Rh(111) (clean surface), Cl atom (bonded to 3 Rh of the surface) of the adsorbed product of the step MoOCl4 → MoOCl3* + Cl*, areal coverage of 1.01 per square nanometer by RPBE ΔSCF on r2SCAN+rVV10 geometries (remark: its lab check passed, but had no case like this; the product may have lower forms) => Cl 2p3/2 binding energy (referenced to the Fermi level, calibrated to one measured line) 198.58 eV
hydroxylated m-ZrO2(-111) at a bridging OH coverage of 4.5 nm⁻², Cl atom (bonded to B; accepting an H bond from O) of intact adsorbed BCl3, areal coverage of 0.75 per square nanometer by HSE06 ΔSCF on r2SCAN+rVV10 geometries (remark: its lab check passed, but had no case like this; a bond of the surface opens) => Cl 2p3/2 binding energy (referenced to the vacuum level of the adsorbate-free surface, calibrated to one measured line) 204.35 eV